DFT results

(100)-oriented Ga5Mn2 surface [P4/mbm, tetragonal], 13.0 Å thick film by DFT-LDA → E_vac − E_F 4.3 eV
(10-10)-oriented CrTaN surface [P31m, trigonal], 17.5 Å thick film by GGA-PBEsol (remark: doubtful: a missing or small moment may come from starting with too little spin, or none) → E_vac − E_F 4.1 eV
(101)-oriented Al2CuCoRu2 surface [P4/mmm, tetragonal], 8.3 Å thick film by HISS → E_vac − E_F 4.2 eV
(100)-oriented PdSc2Si2 surface [P4/mbm, tetragonal], 6.3 Å thick film by TM → E_vac − E_F 3.7 eV
(001)-oriented NiRu4 surface [Immm, orthorhombic], 19.6 Å thick film by DFT-LDA → E_vac − E_F 4.8 eV
(001)-oriented Hf2Sb surface [I4/mmm, tetragonal], 18.9 Å thick film by DFT-LDA → E_vac − E_F 4.3 eV
YAgSn [P63mc], (10-10) surface, 4.0 Å film by WC → E_vac − E_F 3.8 eV
(10-10)-oriented In2Rh surface [P-62m, hexagonal], 12.8 Å thick film by r2SCAN meta-GGA → E_vac − E_F 4.1 eV
(110)-oriented Ag2RhMg3 surface [P4/mmm, tetragonal], 11.2 Å thick film by rVV10 → E_vac − E_F 4.2 eV
InBi2Se4 [R-3m], sheet, 2 layers by rVV10 → E_vac − E_F 5.2 eV
(110)-oriented ZnPd2Sc3 surface [P4/mmm, tetragonal], 9.3 Å thick film by GGA-PBEsol → E_vac − E_F 3.6 eV
Co6TaTi5, (010) film, ~12 Å thick ({110} of the parent cubic lattice), outermost Co replaced by Ir by BLYP → E_vac − E_F 3.5 eV
(101)-oriented Pt3Mg5 surface [I4/mcm, tetragonal], 11.7 Å thick film by rMS-RPBEl → E_vac − E_F 3.6 eV
Ta5Se2 [I4/mmm, tetragonal], sheet, 1L by rev-vdW-DF2 → E_vac − E_F 4.1 eV
(10-10)-oriented CrV5 surface [P63/mmc, hexagonal], 12.8 Å thick film by HSE12s → E_vac − E_F 4.1 eV
TiTaSi2, (11-20) film, ~7 Å thick ({110} of the parent cubic lattice), outermost Si replaced by Ge by GGA-PBEsol → E_vac − E_F 4.6 eV
Zr8Au [I4/mmm], (001) surface, 6.3 Å film by HSE06 hybrid DFT → E_vac − E_F 3.7 eV
(110)-oriented Al5Ni2Rh2Ir surface [P4/mmm, tetragonal], 4.2 Å thick film by SG4 → E_vac − E_F 4.8 eV
(100)-oriented NiCrSrP2 surface [I-4m2, tetragonal], 3.8 Å thick film by HSE06 hybrid DFT (remark: doubtful) → E_vac − E_F 4.5 eV
(110)-oriented AlZn3Zr4 surface [P4/mmm, tetragonal], 8.6 Å thick film by optPBE-vdW → E_vac − E_F 4.0 eV
(010)-oriented RhSc3 surface [Pnma, orthorhombic], 4.2 Å thick film by HSE12s → E_vac − E_F 2.7 eV
(001)-oriented NpSi surface [Cmcm, orthorhombic], 10.2 Å thick film by r2SCAN meta-GGA → E_vac − E_F 4.1 eV
(110)-oriented SnPd7P2 surface [Fmmm, orthorhombic], 7.9 Å thick film by r²SCAN+D3(BJ) → E_vac − E_F 4.7 eV
Ir3RhIn4 [I4/mmm], (100) surface, 9.1 Å film by HSE06 hybrid DFT → E_vac − E_F 4.8 eV
(11-20)-oriented V2NbC2 surface [R-3m, rhombohedral], 10.5 Å thick film by HSE03 → E_vac − E_F 3.6 eV
(010)-oriented Sn2AuLa5 surface [Pbam, orthorhombic], 12.8 Å thick film by BEEF-vdW → E_vac − E_F 2.7 eV
PdTaTe5 [Cmcm, orthorhombic], sheet, thickness of 2 layers by TASK → E_vac − E_F 4.6 eV
Zr3HfS8, arsenic-on-sulfur substitution (As_{S}) (next to 3 Zr) in a sheet, site fraction 1/24 by GGA-PBEsol → E_vac − E_F 6.2 eV
LaPd4Ge2 [P42/mnm], (001) surface, 9.8 Å film by r2SCAN meta-GGA → E_vac − E_F 3.9 eV
MnPSe4 [C2/m, monoclinic], sheet, 1L by HSE06 hybrid DFT → E_vac − E_F 5.4 eV
YbAl3 (ytterbium trialuminide), (311) film, ~8 Å thick by DFT-LDA → E_vac − E_F 3.7 eV
Mg6MnGa2, (10-10) film, about 14 Å thick (on the ordered crystal's own axes), with In for the outermost Ga by r2SCAN meta-GGA → E_vac − E_F 3.9 eV